* PrP5 (P21/m): r2SCAN meta-GGA per-axis rms displacement of Pr atoms from equilibrium at 0 K 0.036 Å, per-axis rms displacement of P atoms from equilibrium at 0 K 0.051 Å